Computed values

Ir3 Rh1 [Pm-3m, No. 221] was studied in r2SCAN meta-GGA, where its formation enthalpy equals 0.0 eV per atom.

Within r2SCAN meta-GGA, Ag3 Sr1 Zn2 [Cmcm, No. 63] is found to have a formation enthalpy of -0.2 eV per atom.

Within r2SCAN+rVV10, CsAg2YBr6 [R3] is found to have a formation enthalpy of -1.4 eV per atom.

Within r2SCAN meta-GGA, Au1 La2 Mn1 N1 [P4/mmm, No. 123] is found to have a formation enthalpy of -0.9 eV per atom.